First-principles data

Calculations on the surface reaction CH₂OH_ads → HCHO_ads + H_ads on RuAl(110), Al/Ru termination with optB88-vdW//rev-vdW-DF2 (remark: the same calculation in rev-vdW-DF2 missed its lab check) yield a forward activation barrier from the adsorbed reactant of 0.68 eV. Calculations on gas-phase ligand exchange between InF₃ and SiH₂Cl₂ to form InHF₂ and SiHCl₂F with ωB97M-V//ωB97X-D3(BJ) yield a transmission coefficient κ (Eckart tunneling, highest TS, 100 °C) of 1, a transmission coefficient κ (Eckart tunneling, highest TS, 200 °C) of 1, a transmission coefficient κ (Eckart tunneling, highest TS, 300 °C) of 1 and a transmission coefficient κ (Eckart tunneling, highest TS, 400 °C) of 1. With r2SCAN meta-GGA, we obtain for an In atom (bonded to 4 O and 1 H; to 4 O without the defect; 1.76 Å from the defect) at interstitial H (charge -1; as H on metal; nearest metals Zn at 1.7 Å, In at 1.8 Å, Zn at 2.8 Å, Ga at 3.1 Å and In at 3.2 Å) in amorphous In-Ga-Zn-O (In:Ga:Zn = 3:1:1) (remark: not checked against measurements; a learned potential made the glass; usually not the lowest form at this charge; without the cell's charged background, about 0.2 eV higher per unit of positive charge; with the core hole its sign may differ) an initial-state ΔBE(In 1s) vs. the In mean in the defect-free film of -0.22 eV and an In 1s binding energy shift in the initial-state approximation, relative to the same atom without the defect of -0.27 eV. With HSE06 on r2SCAN geometries, we obtain for an O atom (bonded to 3 In and 1 Ga; 2.59 Å from the defect) (the higher in coupling of 2 such) at an O vacancy holding two H (charge 0; as two H on metals; the missing O was bonded to 1 In and 2 Ga; nearest metals Ga at 1.9 Å, Ga at 2.0 Å, In at 2.5 Å, In at 3.1 Å and In at 3.3 Å) in amorphous ternary oxide containing indium and gallium in a mole ratio of 2 to 1 (remark: such values missed their lab check; a learned potential made the glass) a nuclear quadrupole coupling constant C_Q of ¹⁷O of 1.51 MHz. Calculations on an added F atom (bonded to 1 Si at 1.58 Å; 5.8 Å into the amorphous SiO2 from the interface) at an O dangling bond (backed by one Si) with F in place of the O (charge 0; 5.8 Å into the amorphous SiO2 from the interface) in a stack of film of SiO₂ on (110) Si₀.₇₅Ge₀.₂₅ fully strained to Si with r2SCAN ΔSCF on HSE06 geometries (remark: atoms' shifts narrowly missed their lab check; one small model of the interface) yield a F 1s core-level energy below the Si₀.₇₅Ge₀.₂₅ valence band maximum, with one-point calibration to experiment of 686.89 eV. With binary-encounter-Bethe (BEB) theory on G0W0 levels//ωB97X-D3(BJ), we obtain for gaseous BMeI (name: iodo(methyl)boron) (remark: not checked against measurements) a ⟨σ_ion v⟩ for Maxwellian electrons at kT_e = 2 eV of 5.8e-16 m³/s, a ⟨σ_ion v⟩ for Maxwellian electrons at kT_e = 3 eV of 3.8e-15 m³/s, a ⟨σ_ion v⟩ for Maxwellian electrons at kT_e = 5 eV of 2.1e-14 m³/s and a ⟨σ_ion v⟩ for Maxwellian electrons at kT_e = 10 eV of 9.2e-14 m³/s. Calculations on a C atom (bonded to H and 2 C) of intact adsorbed hexafluoroacetylacetone (enol) on clean β-Ga₂O₃(010) surface (coverage 0.73 per nm²) with r2SCAN ΔSCF on r2SCAN+rVV10 geometries (remark: its lab check passed, but had no case like this; the surface is metastable, as it has a lower form; at best metastable, as a reacted form is lower; a bond of the surface opens) yield a binding energy Eb of the carbon 1s level with respect to the vacuum level of the surface without adsorbates (calibrated to one measured line) of 290.79 eV. Calculations on H₂O/SiO₂ (single molecule on a pristine free-standing hexagonal bilayer) (in its well within the opening) with r2SCAN+rVV10 yield a mean in-plane displacement of the closest O atoms away from the guest (opening widening) of -0.04 Å and a mean in-plane displacement of the closest Si atoms away from the guest (opening widening) of 0.00 Å. Calculations on the etch step (*N)SiF3 + H2O(g) → *NH + SiF3(OH)(g) (H2O breaking the last Si-N back bond; once the site has reacted with 2 HF; the site also has a dative bond to *NH2) on β-Si3N4(10-10) with 4.5 NH2 and 4.5 NH per nm² (1.32 nm² cell) with rev-vdW-DF2//r2SCAN+rVV10 (remark: not checked against measurements) yield an adsorption energy E_ads before reaction (negative = exothermic) of -0.62 eV and an E(separated products) − E(separated reactants) of -0.05 eV. With HSE06 hybrid DFT, we obtain for Tc incorporated on the Zr sublattice in m-ZrO₂ (charge -1, spin 1, about C1 symmetry, nucleus: Tc with 6 O at 2.00 to 2.22 Å, part of the defect and with the most spin) (remark: not checked against measurements) a ⁹⁹Tc nuclear quadrupole coupling constant (NQCC), eQV_zz/h of -56.5 MHz and an EFG asymmetry (Vxx − Vyy)/Vzz of 0.30. Calculations on an O atom (bonded to 1 In and 2 Ga; 1.77 Å from the defect) at interstitial H (charge +1; as a hydroxyl; nearest metals Ga at 2.5 Å, In at 2.6 Å, Ga at 2.6 Å, In at 2.7 Å and In at 2.9 Å) in amorphous ternary oxide containing indium and gallium in a mole ratio of 1 to 2 with HSE06 on r2SCAN geometries (remark: such values missed their lab check; a learned potential made the glass) yield a nuclear quadrupole coupling constant C_Q of ¹⁷O of 5.11 MHz. Calculations on CH₃ adsorbed on the MeCp-precovered Rh(111) surface (1.9 MeCp/nm²) (1.57 nm² cell) with optB88-vdW//rev-vdW-DF2 (remark: the same calculation in rev-vdW-DF2 missed its lab check on clean surfaces; the clean surface's cell may differ in width) yield an E_ads − E_ads(clean surface), positive if weaker of -0.02 eV. With transition-state theory with Eckart tunneling on ωB97M-V//ωB97X-D3(BJ), we obtain for the gas-phase abstraction Sn(N(CH3)2)4 + CH3 → Sn(CH3NCH2)(N(CH3)2)3 + CH4 a base-10 logarithm of the high-pressure-limit probability of reaction per collision at 100 °C of -7.4, a base-10 logarithm of the high-pressure-limit probability of reaction per collision at 200 °C of -6.7, a base-10 logarithm of the high-pressure-limit probability of reaction per collision at 300 °C of -6.1 and a base-10 logarithm of the high-pressure-limit probability of reaction per collision at 400 °C of -5.7. With RPBE ΔSCF on r2SCAN+rVV10 geometries, we obtain for a surface Pt atom (bonded to H and 9 Pt; 0.2 Å above the adsorbate-free surface's top heavy atom) beside reacted HCl (split into Cl (on Pt) and H (on Pt)) on bare Pt(111) (coverage 0.94 per nm²) (remark: other products may be lower) a binding energy of the Pt 4f7/2 photoemission line (zero at the Fermi level, calibrated using one measured line) of 71.57 eV and a Pt 4f7/2 BE shift from the substrate signal of 0.51 eV. Calculations on InGaZnO4 (R3m) with Mn on 11.1% of the In sites (1.4×10²¹ cm⁻³) (crystal with Ga and Zn in separate layers, periodic array of neutral dopants, at the undoped r2SCAN lattice, no spin-orbit coupling) with LAK on r2SCAN geometries (remark: not checked against measurements; one dopant per cell can't show mixed charge states) yield a number of free charge carriers in the host bands per impurity atom of 0.00. Calculations on Si-doped AlSb (F-43m, 5.4×10²⁰ cm⁻³, 3.12% of Al sites substituted) (periodic array of neutral dopants, at the undoped r2SCAN+rVV10 lattice, no spin-orbit coupling) with TASK on r2SCAN geometries (remark: not checked against measurements) yield a CBM-referenced L-valley energy of the dopant-free host of 0.373 eV and an Ec(Γ) − E_CBM in the undoped host of 0.956 eV.